gas-phase reaction TiCp(OiPr)3 → TiCpH(OiPr)2 + Me2CO by transition-state theory on ωB97M-V//PBE0-D3(BJ) (remark: not checked against measurements) → log10 k_uni (s⁻¹) in the high-pressure limit at 200 °C -9.8, log10 k_uni (s⁻¹) in the high-pressure limit at 300 °C -5.8, log10 k_uni (s⁻¹) in the high-pressure limit at 400 °C -2.9
gas-phase reaction In(NMe2) → InH + MeN=CH2 by transition-state theory on PBE0-D3(BJ) (remark: not checked against measurements; the saddle lies below the separated products) → log10 k_uni (s⁻¹) in the high-pressure limit at 200 °C -1.2, log10 k_uni (s⁻¹) in the high-pressure limit at 300 °C 1.5, log10 k_uni (s⁻¹) in the high-pressure limit at 400 °C 3.3
the gas-phase reaction Nb(OEt)5 → Nb(OH)(OEt)4 + C2H4 by transition-state theory on PBE0-D3(BJ) (remark: not checked against measurements) → log10 k_uni (s⁻¹) in the high-pressure limit at 200 °C -14.9, log10 k_uni (s⁻¹) in the high-pressure limit at 300 °C -9.8, log10 k_uni (s⁻¹) in the high-pressure limit at 400 °C -6.2
gas-phase reaction ZnH(NH2) → Zn + NH3 by transition-state theory on r2SCAN-D4//PBE0-D3(BJ) (remark: not checked against measurements) → log10 k_uni (s⁻¹) in the high-pressure limit at 200 °C -14.9, log10 k_uni (s⁻¹) in the high-pressure limit at 300 °C -9.9, log10 k_uni (s⁻¹) in the high-pressure limit at 400 °C -6.4
gas-phase reaction SiCl3(NHEt) → SiHCl3 + HN=CHMe by transition-state theory on r2SCAN-D4//PBE0-D3(BJ) (remark: not checked against measurements) → log10 k_uni (s⁻¹) in the high-pressure limit at 200 °C -18.3, log10 k_uni (s⁻¹) in the high-pressure limit at 300 °C -12.9, log10 k_uni (s⁻¹) in the high-pressure limit at 400 °C -9.0
gas-phase reaction SeHBr → Se + HBr by transition-state theory on ωB97M(2)//PBE0-D3(BJ) (remark: not checked against measurements; the products need a change of spin) → log10 k_uni (s⁻¹) in the high-pressure limit at 200 °C -10.6, log10 k_uni (s⁻¹) in the high-pressure limit at 300 °C -6.4, log10 k_uni (s⁻¹) in the high-pressure limit at 400 °C -3.4
the gas-phase reaction Hf(OEt)4 → Hf(OH)(OEt)3 + C2H4 by transition-state theory on PBE0-D3(BJ) (remark: not checked against measurements) → log10 k_uni (s⁻¹) in the high-pressure limit at 200 °C -17.0, log10 k_uni (s⁻¹) in the high-pressure limit at 300 °C -11.7, log10 k_uni (s⁻¹) in the high-pressure limit at 400 °C -7.9
the gas-phase reaction Si(NMe2)3(StBu) → Si(NMe2)3(SH) + Me2C=CH2 by transition-state theory on ωB97M(2)//PBE0-D3(BJ) (remark: not checked against measurements) → log10 k_uni (s⁻¹) in the high-pressure limit at 200 °C -11.6, log10 k_uni (s⁻¹) in the high-pressure limit at 300 °C -7.1, log10 k_uni (s⁻¹) in the high-pressure limit at 400 °C -3.9
gas-phase reaction SiH2Me2 → SiMe2 + H2 by transition-state theory on CCSD(T)//PBE0-D3(BJ) (remark: not checked against measurements) → log10 k_uni (s⁻¹) in the high-pressure limit at 200 °C -17.2, log10 k_uni (s⁻¹) in the high-pressure limit at 300 °C -11.8, log10 k_uni (s⁻¹) in the high-pressure limit at 400 °C -8.0
the gas-phase reaction BH2(tBu) → BH3 + Me2C=CH2 by transition-state theory on CCSD(T)//PBE0-D3(BJ) (remark: not checked against measurements; the saddle lies below the separated products) → log10 k_uni (s⁻¹) in the high-pressure limit at 200 °C 3.5, log10 k_uni (s⁻¹) in the high-pressure limit at 300 °C 5.0, log10 k_uni (s⁻¹) in the high-pressure limit at 400 °C 6.1
gas-phase reaction W(O)HF3 → WOF2 + HF by transition-state theory on ωB97M-V//PBE0-D3(BJ) (remark: not checked against measurements) → log10 k_uni (s⁻¹) in the high-pressure limit at 200 °C -10.1, log10 k_uni (s⁻¹) in the high-pressure limit at 300 °C -5.9, log10 k_uni (s⁻¹) in the high-pressure limit at 400 °C -2.9
the gas-phase reaction Mo(NtBu)2(NMe2)2 → Mo(NtBu)2H(NMe2) + MeN=CH2 by transition-state theory on r2SCAN-D4//PBE0-D3(BJ) (remark: not checked against measurements) → log10 k_uni (s⁻¹) in the high-pressure limit at 200 °C -8.1, log10 k_uni (s⁻¹) in the high-pressure limit at 300 °C -4.4, log10 k_uni (s⁻¹) in the high-pressure limit at 400 °C -1.8
gas-phase reaction InMe2Et → InHMe2 + C2H4 by transition-state theory on ωB97M-V//PBE0-D3(BJ) (remark: not checked against measurements) → log10 k_uni (s⁻¹) in the high-pressure limit at 200 °C -5.4, log10 k_uni (s⁻¹) in the high-pressure limit at 300 °C -2.3, log10 k_uni (s⁻¹) in the high-pressure limit at 400 °C -0.2
gas-phase reaction CaEt2 → CaHEt + C2H4 by transition-state theory on PBE0-D3(BJ) (remark: not checked against measurements; the saddle lies below the separated products) → log10 k_uni (s⁻¹) in the high-pressure limit at 200 °C 4.6, log10 k_uni (s⁻¹) in the high-pressure limit at 300 °C 6.2, log10 k_uni (s⁻¹) in the high-pressure limit at 400 °C 7.3
gas-phase reaction Ga(NEt2)3 → Ga(NHEt)(NEt2)2 + C2H4 by transition-state theory on ωB97M-V//PBE0-D3(BJ) (remark: not checked against measurements) → log10 k_uni (s⁻¹) in the high-pressure limit at 200 °C -16.7, log10 k_uni (s⁻¹) in the high-pressure limit at 300 °C -11.5, log10 k_uni (s⁻¹) in the high-pressure limit at 400 °C -7.7
gas-phase reaction BCl2(NiPr2) → BHCl2 + iPrN=CMe2 by transition-state theory on ωB97M(2)//PBE0-D3(BJ) (remark: not checked against measurements) → log10 k_uni (s⁻¹) in the high-pressure limit at 200 °C -10.0, log10 k_uni (s⁻¹) in the high-pressure limit at 300 °C -5.9, log10 k_uni (s⁻¹) in the high-pressure limit at 400 °C -2.9
gas-phase reaction Sn(OiPr)4 → Sn(OH)(OiPr)3 + propene by transition-state theory on PBE0-D3(BJ) (remark: not checked against measurements) → log10 k_uni (s⁻¹) in the high-pressure limit at 200 °C -12.2, log10 k_uni (s⁻¹) in the high-pressure limit at 300 °C -7.5, log10 k_uni (s⁻¹) in the high-pressure limit at 400 °C -4.2
the gas-phase reaction GeH3Me → GeH2 + CH4 by transition-state theory on ωB97M-V//PBE0-D3(BJ) (remark: not checked against measurements) → log10 k_uni (s⁻¹) in the high-pressure limit at 200 °C -14.4, log10 k_uni (s⁻¹) in the high-pressure limit at 300 °C -9.4, log10 k_uni (s⁻¹) in the high-pressure limit at 400 °C -5.9
the gas-phase reaction Sn(OEt)4 → SnH(OEt)3 + MeCHO by transition-state theory on ωB97M-V//PBE0-D3(BJ) (remark: not checked against measurements) → log10 k_uni (s⁻¹) in the high-pressure limit at 200 °C -8.3, log10 k_uni (s⁻¹) in the high-pressure limit at 300 °C -4.5, log10 k_uni (s⁻¹) in the high-pressure limit at 400 °C -1.8
gas-phase reaction BH2(OH) → BH + H2O by transition-state theory on ωB97M-V//PBE0-D3(BJ) (remark: not checked against measurements; the saddle lies below the separated products) → log10 k_uni (s⁻¹) in the high-pressure limit at 200 °C -38.0, log10 k_uni (s⁻¹) in the high-pressure limit at 300 °C -28.9, log10 k_uni (s⁻¹) in the high-pressure limit at 400 °C -22.5
the gas-phase reaction SiHMe(OEt)2 → SiMe(OEt) + EtOH by transition-state theory on ωB97M-V//PBE0-D3(BJ) (remark: not checked against measurements) → log10 k_uni (s⁻¹) in the high-pressure limit at 200 °C -22.9, log10 k_uni (s⁻¹) in the high-pressure limit at 300 °C -16.5, log10 k_uni (s⁻¹) in the high-pressure limit at 400 °C -12.1
gas-phase reaction Si(tBu)(NMe2)3 → SiH(NMe2)3 + Me2C=CH2 by transition-state theory on CCSD(T)//PBE0-D3(BJ) (remark: not checked against measurements) → log10 k_uni (s⁻¹) in the high-pressure limit at 200 °C -27.5, log10 k_uni (s⁻¹) in the high-pressure limit at 300 °C -20.5, log10 k_uni (s⁻¹) in the high-pressure limit at 400 °C -15.6
the gas-phase reaction SiH3Ph → SiH2 + C6H6 by transition-state theory on CCSD(T)//PBE0-D3(BJ) (remark: not checked against measurements) → log10 k_uni (s⁻¹) in the high-pressure limit at 200 °C -17.4, log10 k_uni (s⁻¹) in the high-pressure limit at 300 °C -11.9, log10 k_uni (s⁻¹) in the high-pressure limit at 400 °C -8.1
gas-phase reaction Hf(NEtMe)4 → HfH(NEtMe)3 + MeN=CHMe by transition-state theory on ωB97M(2)//PBE0-D3(BJ) (remark: not checked against measurements; the saddle lies below the separated products) → log10 k_uni (s⁻¹) in the high-pressure limit at 200 °C -5.5, log10 k_uni (s⁻¹) in the high-pressure limit at 300 °C -2.2, log10 k_uni (s⁻¹) in the high-pressure limit at 400 °C 0.1
gas-phase reaction Zr(NHtBu)4 → Zr(NH2)(NHtBu)3 + Me2C=CH2 by transition-state theory on ωB97M(2)//PBE0-D3(BJ) (remark: not checked against measurements) → log10 k_uni (s⁻¹) in the high-pressure limit at 200 °C -17.9, log10 k_uni (s⁻¹) in the high-pressure limit at 300 °C -12.4, log10 k_uni (s⁻¹) in the high-pressure limit at 400 °C -8.5
gas-phase reaction Ge(NEtMe)4 → GeH(NEtMe)3 + MeN=CHMe by transition-state theory on ωB97M(2)//PBE0-D3(BJ) (remark: not checked against measurements) → log10 k_uni (s⁻¹) in the high-pressure limit at 200 °C -19.1, log10 k_uni (s⁻¹) in the high-pressure limit at 300 °C -13.3, log10 k_uni (s⁻¹) in the high-pressure limit at 400 °C -9.3
gas-phase reaction Li(OiPr) → Li(OH) + propene by transition-state theory on ωB97M-V//PBE0-D3(BJ) (remark: not checked against measurements) → log10 k_uni (s⁻¹) in the high-pressure limit at 200 °C -13.6, log10 k_uni (s⁻¹) in the high-pressure limit at 300 °C -8.9, log10 k_uni (s⁻¹) in the high-pressure limit at 400 °C -5.5
gas-phase reaction Pb(OtBu)4 → Pb(OH)(OtBu)3 + Me2C=CH2 by transition-state theory on r2SCAN-D4//ωB97M-V (remark: not checked against measurements) → log10 k_uni (s⁻¹) in the high-pressure limit at 200 °C -8.7, log10 k_uni (s⁻¹) in the high-pressure limit at 300 °C -4.6, log10 k_uni (s⁻¹) in the high-pressure limit at 400 °C -1.7
gas-phase reaction InMe2(NHtBu) → InMe2(NH2) + Me2C=CH2 by transition-state theory on r2SCAN-D4//PBE0-D3(BJ) (remark: not checked against measurements) → log10 k_uni (s⁻¹) in the high-pressure limit at 200 °C -15.3, log10 k_uni (s⁻¹) in the high-pressure limit at 300 °C -10.3, log10 k_uni (s⁻¹) in the high-pressure limit at 400 °C -6.8
gas-phase reaction ZnMe(OtBu) → ZnMe(OH) + Me2C=CH2 by transition-state theory on r2SCAN-D4//PBE0-D3(BJ) (remark: not checked against measurements) → log10 k_uni (s⁻¹) in the high-pressure limit at 200 °C -12.0, log10 k_uni (s⁻¹) in the high-pressure limit at 300 °C -7.5, log10 k_uni (s⁻¹) in the high-pressure limit at 400 °C -4.3
the gas-phase reaction SbH2(OtBu) → SbH + tBuOH by transition-state theory on ωB97M-V//PBE0-D3(BJ) (remark: not checked against measurements; the products need a change of spin) → log10 k_uni (s⁻¹) in the high-pressure limit at 200 °C -8.3, log10 k_uni (s⁻¹) in the high-pressure limit at 300 °C -4.5, log10 k_uni (s⁻¹) in the high-pressure limit at 400 °C -1.9
gas-phase reaction PH2(vinyl) → PH3 + C2H2 by transition-state theory on PBE0-D3(BJ) (remark: not checked against measurements) → log10 k_uni (s⁻¹) in the high-pressure limit at 200 °C -21.6, log10 k_uni (s⁻¹) in the high-pressure limit at 300 °C -15.5, log10 k_uni (s⁻¹) in the high-pressure limit at 400 °C -11.2